formula & space group & functional & remark & result \\
\hline
Sr-La-Mg compound SrLa$_{2}$Mg$_{9}$ & R-3m & r2SCAN & - & interband contribution to ε$_{2}$ at 0.5 eV 114; interband contribution to ε$_{2}$ at 0.75 eV 58; interband contribution to ε$_{2}$ at 1 eV 33; interband contribution to ε$_{2}$ at 1.25 eV 23; interband contribution to ε$_{2}$ at 1.5 eV 23; interband contribution to ε$_{2}$ at 2 eV 14 \\
Co-Ni-Cu compound CoNi$_{2}$Cu & P4/mmm & r2SCAN & - & interband contribution to ε$_{2}$ at 3 eV 13; interband contribution to ε$_{2}$ at 5 eV 4.4 \\
SnZnAg$_{2}$Te$_{3}$S & Cm & r2SCAN+rVV10 & - & interband contribution to ε$_{2}$ at 0.5 eV 2.1; interband contribution to ε$_{2}$ at 0.75 eV 3.0; interband contribution to ε$_{2}$ at 1 eV 3.9; interband contribution to ε$_{2}$ at 1.25 eV 3.9; interband contribution to ε$_{2}$ at 1.5 eV 3.7; interband contribution to ε$_{2}$ at 2 eV 3.9 \\
CaMg & Pm-3m & r2SCAN & - & λ$_{dip}$ (reflectance) 410 nm; reflectance at the dip minimum 55 % \\
cesium yttrium chromium oxide CsYCr$_{2}$O$_{8}$ & P-3m1 & r2SCAN & - & ΔE(VB1–VB2) 0.04 eV \\
scandium niobium carbide Sc$_{2}$Nb$_{2}$C$_{3}$ & C2/m & r2SCAN & - & mean atoms-in-molecules (AIM) charge on Sc 1.67 e; mean atoms-in-molecules (AIM) charge on Nb 1.26 e; mean atoms-in-molecules (AIM) charge on C -1.96 e \\
Sc-Au-Zn compound ScAuZn$_{11}$ & C2/m & r2SCAN & metallic, and in good metals electrons carry most of the heat & Pugh ratio (K/G) 2.03; v$_{l}$ 4.57 km/s; shear wave velocity 2.49 km/s; average sound speed v$_{avg}$ 2.78 km/s; Debye temperature θ$_{D}$ 335 K; minimum lattice contribution to the thermal conductivity 0.87 W m-1 K-1 \\
C8H20S2Si2 & P-1 & r2SCAN+rVV10 & - & ΔE(VB1–VB2) 0.00 eV \\
Hf-Zr-Ir compound HfZr$_{2}$Ir$_{3}$ & Immm & r2SCAN & - & ε$_{1}$ at 633 nm 7.9; imaginary part of the dielectric constant at a wavelength of 633 nm 24 \\
C$_{15}$H$_{19}$ClN$_{2}$Pd & P-1 & r2SCAN+rVV10 & - & formation enthalpy -0.1 eV atom⁻¹ \\
Ti-V-Ru compound TiVRu$_{2}$ & Fm-3m & r2SCAN & - & bare conduction-electron plasma energy E$_{p}$ 3.27 eV; energy of the lowest plasmon mode 10.89 eV; opaque-surface solar absorptance α$_{sol}$ 39 %; light transmittance τ$_{v}$ of a 10 nm layer 7 %; average imaginary part of the interband relative permittivity (800–2500 nm) 41 \\
WCrRhIr & Pmmm & r2SCAN & - & mean atoms-in-molecules (AIM) charge on W 0.83 e; mean atoms-in-molecules (AIM) charge on Cr 0.85 e; mean atoms-in-molecules (AIM) charge on Rh -0.62 e; mean atoms-in-molecules (AIM) charge on Ir -1.05 e \\
titanium phosphide Ti$_{2}$P & Pnma & r2SCAN & - & g(E$_{F}$) 0.80 per eV per atom \\
Ag$_{2}$As$_{2}$O$_{7}$ & C2/m & r2SCAN & - & shear modulus G 29.4 GPa; Young's modulus of elasticity 78.2 GPa; Poisson's coefficient ν 0.33; density ρ 5.16 g/cm^3; bulk modulus of elasticity 63.7 GPa; universal anisotropy factor A$_{U}$ 2.6 \\
Fe-Ni compound Fe$_{15}$Ni & Pm-3m & r2SCAN & - & shortest Fe–Fe bond length 2.47 Å; Fe–Ni nearest-neighbor distance 2.47 Å \\
Mg3VAu12 & P4/mmm & r2SCAN & - & formation enthalpy -0.3 eV atom⁻¹ \\
C$_{12}$H$_{11}$N$_{5}$O$_{6}$S & P-1 & r2SCAN+rVV10 & - & mean atoms-in-molecules (AIM) charge on C 0.50 e; mean atoms-in-molecules (AIM) charge on H 0.18 e; mean atoms-in-molecules (AIM) charge on O -1.02 e; mean atoms-in-molecules (AIM) charge on N -1.01 e; mean atoms-in-molecules (AIM) charge on S 3.22 e \\
Sr2Rh6P5 & I4/mmm & r2SCAN & - & electron occupation of the 4d subshell per rhodium atom 8.2; E$_{F}$-referenced center of mass of the occupied Rh 4d partial DOS -3.64 eV; electron occupation of the 3p subshell per phosphorus atom 3.7; E$_{F}$-referenced center of mass of the occupied P 3p partial DOS -4.85 eV \\
Ba3Sr7Ca2 & Cmmm & r2SCAN & - & saturation magnetization 0.022 T; spin polarization at E$_{F}$ 15 % \\
niobium iron silicide NbFe$_{4}$Si$_{2}$ & P4$_{2}$/mnm & r2SCAN & - & reflectance (λ = 450 nm) 53 %; reflectance (λ = 550 nm) 57 %; reflectance (λ = 633 nm) 55 %; reflectance (λ = 650 nm) 55 % \\
Na3PdIn2O6 & C2/m & r2SCAN & - & formation enthalpy -1.6 eV atom⁻¹ \\
molybdenum nickel silicide Mo$_{9}$NiSi$_{6}$ & I-42m & r2SCAN & - & average Bader volume per Mo atom 14.5 Å³; average Bader volume per Ni atom 11.2 Å³; average Bader volume per Si atom 13.6 Å³ \\
lithium silver germanide LiAg$_{2}$Ge & Fm-3m & r2SCAN & - & absorption cross section per particle volume (C$_{abs}$/V) for a small sphere immersed in water, 400 to 700 nm 25 μm²/μm³; absorption cross section per particle volume (C$_{abs}$/V) for a small sphere immersed in water, 700 to 1350 nm 3.8 μm²/μm³ \\
FeAl2SnO6 & P1 & HSE06 & - & calculated VBM–CBM gap 2.0 eV \\